Computed values

formula; space group; system; method; remark; ionization potential (IP) [eV]
PdP2S6; C2; sheet, 3 layers; HSE06+D3; -; 6.7
TiCl2 (titanium chloride); R3m, #160; atomically thin sheet, N = 4 layers; rVV10; doubtful; 4.5
SrTaF7; P21/m; (010) surface, 10.8 Å film; HSE; -; 10.8
CaZrO3 (calcium zirconium oxide); Cmcm, #63; (010) slab, thickness t = 10.3 Å; r2SCAN+D3(BJ); -; 3.2
Sb3AsS6; -; atomically thin sheet; MS-B86bl; doubtful; 5.3
Cs2PaF7; C2/c; (001) surface, 10.4 Å film; GGA-PBEsol; -; 7.8
Ti2Te3; C2/m; (100) surface, 12.0 Å film; HSE; -; 4.7
CdZn2Se3; Cc; (010) surface, 6.1 Å film; HISS; -; 6.5
MnAg3S4 (manganese silver sulfide); I-42m, #121; (100) slab, thickness t = 5.6 Å; HSE; -; 6.0
Sr2SnI6 (strontium tin iodide); C2/m, #12; atomically thin sheet, N = 2 layers; r2SCAN+rVV10; -; 6.3
CsAuSe3 (cesium gold selenide); C2/c, #15; (110) slab, thickness t = 11.0 Å; HSE; -; 5.6
Cs2AuMnBr6; I4/mmm; (100) surface, 11.6 Å film; GGA-PBEsol; -; 6.1
Hg4ZnSe2Te3; R3m; (11-20) surface, 6.6 Å film; GGA-PBEsol; -; 5.1
BiSeBr; P63mc; sheet, 3 layers; MS2; doubtful; 6.6
ZrP2O7(001) surface; Pnnm, #58; thickness t = 8.2 Å; r²SCAN; -; 7.5
Rb5Au3O2 (rubidium gold oxide); Pbam, #55; (100) slab, thickness t = 11.0 Å; GGA-PBEsol; -; 2.6
ordered InP0.5Sb0.5(100) surface; C2, #5; thickness t = 17.5 Å; r2SCAN+D3(BJ)-ATM+SOC; -; 4.9
Li2PdBr6 (lithium palladium bromide); P-31m, #162; atomically thin sheet, N = 3 layers; TASK; -; 7.5
delta-LiAlO2(110) surface; -; thickness t = 8.2 Å; PBEsol+D3(BJ); -; 5.9
Hf2Ni2AlSb (hafnium nickel aluminum antimonide); I-42d, #122; (010) slab, thickness t = 10.5 Å; HISS+SOC; -; 4.1
NaCuF3 (sodium copper fluoride); Pnma, #62; (100) slab, thickness t = 11.1 Å; TASK; -; 6.4
MgCdZnSe3 (magnesium cadmium zinc selenide); P63mc, #186; (10-10) slab, thickness t = 7.2 Å; r²SCAN; -; 6.0
InAl3As3Sb(010) surface; Cm, #8; thickness t = 6.3 Å; HISS; -; 5.8
Mg2Al2S2Se3; P-3m1, #164; atomically thin sheet, layer number N = 1; DFT-LDA; -; 4.9